First-principles data

DFT (PBE) predicts that SiSn (P3m1) has a lattice parameter a of 4.278 Å and a c-axis lattice parameter of 7.045 Å.